{"compound": "SnSi3", "space_group": "Pmma", "method": "GFN1-xTB (tight binding)", "average volume per atom [Å^3/atom]": 24.3}